DFT results

Q: What does r²SCAN give for YFeCo [Imma]?
A: The yttrium 4d density of states at the Fermi energy per eV per yttrium atom is 0.33, the iron 3d density of states at the Fermi energy per eV per iron atom is 0.44 and the cobalt 3d density of states at the Fermi energy per eV per cobalt atom is 0.46.